ZrNbMoP3 (space group R3) by PBEsol+DMFT -> largest lasting moment of a d shell in the paramagnet 0.066 μB, largest instantaneous moment of a d shell 1.755 μB, mass enhancement of the quasiparticles 1.064
MoSeTe (space group P-3m1), fixed ZrSeTe cell by PBEsol+DMFT -> largest lasting moment of a d shell in the paramagnet 1.615 μB, largest instantaneous moment of a d shell 2.385 μB, mass enhancement of the quasiparticles 3.008